Simulation summary

## Mg2AuAgZnCd [P-6m2], 1 + 1 superlattice
MACE-MPA-0 (machine-learned potential) results
formation energy from the elements: -0.23 eV atom⁻¹

## Cu3Te2 [P4mm]
GGA-PBE results
calculated energy gap: 0.00 eV

## Li2InSb [P4/mmm]
MS2 results
calculated energy gap: 0.00 eV

## MoTe2, atomically thin sheet, bilayer, parallel stacking, Te over Te
r²SCAN results
EA: 3.84 eV